At the DFT (r2SCAN) level, KBaVO4 (potassium barium vanadium oxide) in Pnma shows a self-trapped electron level depth of 2.02 eV and an E_ST (electron) of 0.93 eV.
According to DFT (r2SCAN), wolframite-type NbInO4 has a self-trapped electron level depth of 0.78 eV, an E_ST (electron) of 0.20 eV and a depth of the self-trapped electron level on Nb of 0.78 eV.
According to DFT (r2SCAN), scheelite-type MoSrO4 in I4_1/a has a self-trapped electron level depth of 1.76 eV, an E_ST (electron) of 0.75 eV and a self-trapping energy of a metal- or metalloid-centered electron polaron of 0.75 eV.
According to DFT (r2SCAN), ZrO2 in Pca21 has a self-trapped electron level depth of 0.97 eV, an E_ST (electron) of 0.28 eV and a self-trapping energy of a metal- or metalloid-centered electron polaron of 0.28 eV.
According to DFT (r2SCAN), fergusonite NbYO4 in C2/c has a self-trapped electron level depth of 1.59 eV, an E_ST (electron) of 0.65 eV and a depth of the self-trapped electron level on Nb of 1.59 eV.